Simulation summary

compound & symmetry & case & functional & remark & E$_{b}$,p (classical, CC diagram, q = -2 before capture) [eV] \\
\hline
monoclinic HfO2 & P21/c & Cu on Hf's site, net spin 2 μB at charge -1 and 1 μB at charge -2, in a metastable form at charge -2 & HISS & the spin is unsure; the host also self-traps holes; from an extrapolated curve; such barriers missed their lab check, and real ones can be far lower & 0.25 \\